[TiO(C₃H₄O₃)(OH)₂]²⁻(aq), distorted trigonal bipyramidal, singlet, ligand bound by 1 alcohol O and 1 carboxyl O; ligand, in any protonation state: L-lactate; B3LYP-D4/C-PCM with no outer waters; Ti–ligand alcohol O bond length 1.947 Å; d(Ti–O_carboxyl) 2.163 Å; Ti–oxo bond length 1.690 Å; shortest titanium–hydroxide bond length 1.924 Å; length of the longest titanium–hydroxide bond 1.947 Å